Calculated properties

a shorted capacitor of wurtzite AlN (0001) between Pd(110) electrodes, 8 cation planes thick, fcc Pd strained to fit the film, abrupt single-domain model
functional: RPBE on r²SCAN+rVV10 geometries
remark: not checked against measurements
electric field in the film perpendicular to the interfaces (positive in the polarisation direction): -4.7 MV/cm

TiI3 adsorbed on the silicon-terminated (021) face of the C49 polymorph of TiSi2 (a axis shortest, b axis longest)
functional: RPBE//rev-vdW-DF2
remark: the same calculation in rev-vdW-DF2 missed its lab check
energy of adsorption (negative = exothermic): -1.33 eV
formation energy (reference species: Ti(s), HI(g), H2(g)): -3.93 eV

bare Cu(111), reaction [C6H6N]* + Ru(EtCp)2 → EtCp* + [C6H6N]Ru(EtCp) (Ru(EtCp)2 = bis(ethylcyclopentadienyl)ruthenium) at a full inhibitor layer of aniline (bound by aniline → C6H6N* + ½ H2; 5.4 per nm²), less one molecule per cell,, 1.48 nm² cell, gas at 10 Pa
functional: transition-state theory on r²SCAN+rVV10
remark: not checked against measurements; a higher saddle may lie on the way; a surface atom is drawn up, over an unknown barrier; no saddle was found; the products lie above the transition state; with estimated vibrations
log10 of the net rate per site in s⁻¹ at 150 °C, for this reaction in the absence of competing ones: -48.6
log10 of the net rate per site in s⁻¹ at 250 °C, for this reaction in the absence of competing ones: -38.7
log10 of the net rate per site in s⁻¹ at 350 °C, for this reaction in the absence of competing ones: -32.0

benzene adsorbed on Si0.5Ge0.5(100)-(2×1), with one H on each dimer atom, not dissociated, surface concentration 0.82E14 cm-2
functional: rev-vdW-DF2//r²SCAN+rVV10
remark: not checked against measurements; one random arrangement of the alloy
adsorption energy, defined as E(adsorbate/surface) − E(surface) − E(free adsorbate): -0.28 eV

the aqueous equilibrium [TiF(H2O)5]²⁺ + F⁻ ⇌ [TiF2(H2O)4]⁺ + H2O
functional: PBE0-D3(BJ)/SMD//B3LYP-D4 with 12 explicit outer waters
remark: the same calculation in ωB97M-V/SMD missed its lab check; the method's mean absolute error on like measurements is 2.2 log units
decadic logarithm of the complexation constant at 25 °C: 5.0

α-Al2O3 in R-3c, Ru on Al's site, net spin 1 μB at charge -4 and 0 μB at charge -5
functional: DD-r²SCAN
remark: one charge is never the lowest (negative U); an unsure charge correction; such barriers missed their lab check, and real ones can be far lower
classical activation energy for electron capture at charge -4, from the CC diagram: 0.00 eV
Marcus activation energy for electron capture by the defect in charge state -4: 0.00 eV

Si-O hydrolysis step in acidic wet etching of low-k OSG (modeled by the Si(CH3)2(OH)-OSiH3 cluster) with aqueous H3O⁺, with 3 extra explicit water molecules and 1 M etchant, via an associative route
functional: ωB97M-V/SMD//B3LYP-D4
remark: this method missed its lab check; probably too high, as the hydronium must stay beside the bond
in vacuo electronic energy contribution to the free energy of activation at 25 °C: -25.0 kJ mol⁻¹
solvation contribution to the Gibbs free energy of activation (implicit solvent, 25 °C): 55.2 kJ mol⁻¹
vibrational zero-point term in the activation Gibbs energy at T = 25 °C: 11.6 kJ mol⁻¹
thermal enthalpy component of the free energy barrier at 25 °C: -4.8 kJ mol⁻¹
−TΔS contribution to ΔG‡ at 25 °C: 63.2 kJ mol⁻¹

a-InGaZnO (In:Ga:Zn = 2:1:2), O atom (of those within 4 Å) whose 1s level changes most at an O vacancy (charge 0)
functional: r²SCAN with half a core hole
remark: such values missed their lab check; a learned potential made the glass; some sites may ionize in a larger cell
defect-induced shift of the O K-edge XANES centroid for the same atom (mean of 16 sites): -0.08 eV
O K-edge XAS center-of-mass shift relative to the same atom with no defect (bottom of the range over 16 sites): -0.48 eV
ΔE_centroid (O K-edge XAS, same atom with defect minus without, max over 16 sites): 0.21 eV
O K-edge XAS centroid shift std. dev. (1σ, 16 sites): 0.19 eV
4-site average of the K-edge NEXAFS centroid shift for O bonded to 2 Ga and 1 Zn, with respect to the same atom in the defect-free cell: -0.03 eV
4-site average of the K-edge NEXAFS centroid shift for O bonded to 2 In and 2 Zn, with respect to the same atom in the defect-free cell: -0.12 eV

a-InGaZnO (In:Ga:Zn = 1:1:2), In atom (neighbours O at 2.14, 2.14, 2.14, 2.16, 2.21 and 2.28 Å; nearest metal Zn at 3.03 Å; 5.08 Å from the defect) at an O vacancy (charge +1; the missing O was bonded to 1 In and 2 Ga; nearest metals Ga at 1.8 Å, In at 2.3 Å, Ga at 3.0 Å, Zn at 3.1 Å and Ga at 3.4 Å)
functional: HSE06 on r²SCAN geometries
remark: a learned potential made the glass; it may ionize in a larger cell; this form is never the stable one in HSE06
s-orbital spin population in the atom's PAW sphere: 0.004 electrons
α minus β p-electron population in the atom's PAW sphere: 0.001 electrons
local d spin magnetization in the PAW sphere: 0.000 electrons

bare NiO(100), reaction Ni* + 2 HCl(g) + 2 NMe3(g) → Ni vacancy holding 2 H + NiCl2(NMe3)2(g) at a top Ni atom (originally bonded to 5 O), 1.38 nm² cell
functional: HSE06-D3(BJ)//r²SCAN+rVV10
remark: not checked against measurements
overall reaction energy per atom removed: -1.84 eV

a-InGaZnO (In:Ga:Zn = 3:2:1), O atom (bonded to 2 In and 1 Ga; to 2 In and 2 Ga without the defect; 2.56 Å from the defect) at an O vacancy (charge +2; the missing O was bonded to 4 In; nearest metals In at 2.4 Å, In at 2.6 Å, In at 2.6 Å, In at 2.7 Å and Ga at 3.8 Å)
functional: r2SCAN
remark: such values missed their lab check; a learned potential made the glass
¹⁷O quadrupole coupling C_Q (eQV_zz/h): 4.71 MHz
asymmetry parameter of the nuclear quadrupole interaction: 0.32

bare bixbyite Y2O3(111), reaction YCl3* + PMe3(g) → YCl3(PMe3)* at a top Y atom (originally bonded to 5 O), 1.94 nm² cell
functional: rev-vdW-DF2//r²SCAN+rVV10
remark: not checked against measurements; a state may be metastable
ΔE_rxn for the ligand-uptake step: -0.87 eV

InGaZnO4 in a low-density amorphous state at 4.75 g/cm³, O atom (bonded to 1 In, 1 Ga and 1 Zn; 2.43 Å from the defect) at an O vacancy holding one H (charge -1; as H on metal; the missing O was bonded to 2 In, 1 Ga and 1 Zn; nearest metals Zn at 2.1 Å, Ga at 2.2 Å, In at 2.6 Å, Ga at 3.2 Å and In at 3.2 Å)
functional: LAK on r²SCAN geometries
remark: such values missed their lab check; a learned potential made the glass; it may ionize in a larger cell; metals trap two of the electrons, and in HSE06 such forms are almost never as stable as charge +1; includes a lasting rearrangement of the glass
¹⁷O quadrupole coupling C_Q (eQV_zz/h): 4.60 MHz

gaseous IrH(CO)2, name: dicarbonylhydridoiridium
functional: ωB97M-V without VV10//ωB97X-D3(BJ)
remark: not checked against measurements
electronic contribution to the mean static polarizability: 11.0 Å3

Ge-doped rocksalt Al0.67Sc0.33N with Ge on 12.5% of cation sites and charge-compensating cation vacancies on 4.17%, unstressed, disorder represented by a single Al24Sc16Ge6N48 quasirandom cell
functional: r2SCAN
remark: not checked against measurements
a lattice parameter: 4.237 Å

HCOOH* + Br* → HCOO* + HBr* step on the (110) surface of Mo
functional: optB88-vdW//rev-vdW-DF2
remark: the same calculation in rev-vdW-DF2 missed its lab check
transition-state energy relative to the separately adsorbed reactants: 1.46 eV

low-cristobalite SiO2 (101) facet terminated by single silanols at 4.9/nm², O atom (in CH3Cl2HfO; bonded to C and Hf; accepting an H bond from O) of the adsorbed product of the step O-HfCl3* + MeOH → O-HfCl2(OMe)* + HCl (earlier: HfCl4 binds at O-H and loses Cl as HCl), coverage = 0.61/nm2
functional: r²SCAN ΔSCF on r²SCAN+rVV10 geometries
remark: its lab check passed, but had no case like this; the product may have lower forms
BE(O 1s) relative to E_vac of the surface prior to adsorption (single-line experimental calibration): 537.43 eV
E_B(O 1s) − E_B(substrate O 1s): -0.54 eV
initial-state term of ΔE_B(O 1s) relative to the substrate line: 0.01 eV
final-state contribution to the O 1s core-level shift relative to the substrate peak: -0.55 eV

4H-SiC, C_i, 4H polytype, charge 0, Cs symmetry, local vibrational mode: the 2nd highest of 4, an asymmetric Si-C-Si stretch
functional: r2SCAN
remark: the ground state's spin is unsure
fraction of the mode's kinetic energy localized on the defect's C atom: 0.76
kinetic energy fraction of the mode localized on the larger contributor of the 2 Si neighbors at 1.77 Å from the defect C: 0.10
lower of the kinetic energy distribution (KED) fractions for the 2 silicon atoms 1.77 Å from the defect's carbon: 0.10
polar angle θ of the displacement relative to c (defect C): 90 deg

gas-phase dissociation Nb(NtBu)Cl2⁺ → Nb(NtBu)Cl + Cl⁺
functional: ωB97M-V//ωB97X-D3(BJ)
remark: not checked against measurements
0 K dissociation energy: 10.29 eV

a-InZnO (In:Zn = 1:3), 11 O atoms (those within 4 Å of the defect) at an O vacancy holding one H (charge +1; as H on metal; the missing O was bonded to 2 In and 1 Zn; nearest metals Zn at 1.8 Å, In at 2.1 Å, Zn at 2.7 Å, In at 2.7 Å and Zn at 2.9 Å)
functional: r2SCAN
remark: not checked against measurements; a learned potential made the glass; includes a lasting rearrangement of the glass; without the cell's charged background, about 0.2 eV higher per unit of positive charge
mean initial-state O 1s core-level shift (CLS) in binding energy vs. the same atoms without the defect: 0.06 eV

gas-phase reaction Al(C2H5)3 + HCl → Al(C2H5)2Cl + C2H6
functional: transition-state theory with Eckart tunneling on ωB97M-V//ωB97X-D3(BJ)
remark: this method missed its lab check on rates; overstated, as the saddle lies below the reactants
log10 of the per-collision reaction probability at 100 °C in the high-pressure limit: -3.3
log10 of the per-collision reaction probability at 200 °C in the high-pressure limit: -3.4
log10 of the per-collision reaction probability at 300 °C in the high-pressure limit: -3.5
log10 of the per-collision reaction probability at 400 °C in the high-pressure limit: -3.5

fourth transition state in the aqueous cleavage of the Si-O bond of SiF3-OSi(OH)3 (a cluster model of SiO2) by H3PO4 with H3O⁺, 3 further explicit waters, etchant at 1 mol/L, its parts already together, associative path; at this point: Si-O breaks
functional: ωB97M-V/SMD//B3LYP-D4
Wiberg index of the scissile Si–O bond to the leaving group: 0.04
IAO charge on the central Si atom: 2.03 e
IAO charge q(O) of the leaving atom: -0.90 e

bare Si(111)-(2×2) with adatoms and rest atoms, with adsorbed SiH4, not dissociated, surface concentration 0.65E14 cm-2
functional: r²SCAN+rVV10
net QTAIM charge of the adsorbate: -0.02 e
ΔE_vac on adsorption: -0.04 eV

diffusion of the Si vacancy along the coincidence interface of tetragonal MoSi2(110) with TiN(001), commensurate 6:12 interface supercell, rotated 1.7°, TiN strained 2.7%/-3.8%
functional: RPBE
remark: the same calculation in r2SCAN missed its lab check; an idealized interface
segregation energy referenced to the identical defect in bulk MoSi2 (negative values favor segregation): -1.74 eV

surface decomposition of CH2CCHC* to CHCCHC* + H* on the Al termination of θ-CuAl2(001)
functional: r²SCAN+rVV10//rev-vdW-DF2
remark: the same calculation in rev-vdW-DF2 missed its lab check; the surface itself rearranges
E_a from the adsorbed reactant: 1.64 eV

Si dangling bond (backed by two O and one Ge) near the interface of SiO2 on Ge(001), 1.1 Å into the amorphous SiO2 from interface 2, total charge +1, reaction: Si-H + H on an anion → bare Si + H2
functional: r2SCAN
remark: one path at one site in one model; the bonds that change differ from those named; the reactants have a lower arrangement; the same calculation in HSE06 missed its lab check
reactant-state energy measured from the separated neutral dangling bond, H2 in vacuum and a hole at the valence band maximum of germanium: -0.34 eV

gas-phase reaction CH3C(CH2)OH → CH3C(CH2)O + H
functional: optB88-vdW//PBE0-D3(BJ)
enthalpy of reaction at 298 K: 341.1 kJ mol⁻¹

aqueous conversion of [Sr(NH2OH)(H2O)7]²⁺ (dodecahedral, singlet, ligand bound by 1 amine N, protonated at O on N) to [Sr(NH2OH)(H2O)7]²⁺ (dodecahedral, singlet, ligand bound by 1 O on NH, protonated at coordinated O on N), ligand, in any protonation state: hydroxylamine
functional: r²SCAN-D4/SMD//B3LYP-D4 with no outer waters
remark: not checked against measurements
ΔG⦵ at 25 °C: 7.5 kJ mol⁻¹

NO(ads) on Pt(111), 1.29 nm² surface supercell
functional: optB88-vdW//rev-vdW-DF2
mean adsorption energy per adsorbate at 0.8 per nm² (negative values mean binding): -1.98 eV
mean adsorption energy per adsorbate at 2.3 per nm² (negative values mean binding): -1.93 eV
mean adsorption energy per adsorbate at 4.7 per nm² (negative values mean binding): -1.79 eV
mean adsorption energy per adsorbate at 7.0 per nm² (negative values mean binding): -1.66 eV
mean adsorption energy per adsorbate at 9.3 per nm² (negative values mean binding): -1.59 eV
mean adsorption energy per adsorbate at 11.7 per nm² (negative values mean binding): -1.44 eV

polar orthorhombic (Pca21) Hf0.5Zr0.5O2 with Er on 6.25% of the cation sites and compensating vacancies on 1.56% of the O sites, (111) film at -2% biaxial strain, one quasi-random Hf15Zr15Er2O63 cell
functional: r2SCAN
remark: not checked against measurements
a lattice parameter: 5.224 Å
b-axis length: 5.034 Å
c: 5.084 Å

CuS2 in Pnnm, averaged over orientations, single crystal with fully diffuse surfaces
functional: r²SCAN + a Boltzmann size-effect model
remark: not checked against measurements; its bulk resistivity comes from a calculation that missed its lab check
film resistivity ρ at t = 5 nm, T = 295 K: 35.1 μΩ·cm
film resistivity ρ at t = 10 nm, T = 295 K: 28.6 μΩ·cm
film resistivity ρ at t = 20 nm, T = 295 K: 25.3 μΩ·cm
film resistivity ρ at t = 50 nm, T = 295 K: 23.5 μΩ·cm

cerium-doped ZrO2 in the polar Pca2_1 phase, Ce on 6.25% of cation sites, (001) film with ε_xx = ε_yy = -2% in the film plane, one Zr30Ce2O64 SQS supercell, all polar units switched together via the tetragonal phase
functional: HSE06 on r²SCAN+rVV10 geometries
remark: not checked against measurements
ferroelectric switching barrier: 31.5 meV per formula unit